Task: estimate the r²SCAN+rVV10 result for a Ga atom (in C2H6Ga; bonded to 2 C, and to 2 N of the surface) of the adsorbed product of the step N-H* + GaMe3 → N-GaMe2* + CH4 on fully NH-covered TiN(111), with NH on the N sites that continue the bulk lattice (adsorbed at a surface density of 1.08 × 10¹⁴ per cm²) (remark: an idealized termination; the product may have lower forms).
Answer: bond length d(Ga-C) 2.00 angstrom, length of the shortest bond from gallium to surface nitrogen 1.95 angstrom, length of the longest bond from gallium to surface nitrogen 2.19 angstrom and vertical position with respect to the top non-H surface atom prior to adsorption 1.6 angstrom